Calculations on P21/c monoclinic HfO₂ with cation-site La (6.25%) and anion-site H (3.12%) (stress-free, one quasi-random Hf30La2O62H2 cell) with r²SCAN (remark: not checked against measurements) yield a ⟨ε_∞⟩ of 4.57. Calculations on P21/c HfO₂ with 6.25% of the cations replaced by Sc and 6.25% by P (stress-free, one quasi-random Hf28Sc2P2O64 cell) with HSE (remark: not checked against measurements) yield a ⟨ε_∞⟩ of 4.12.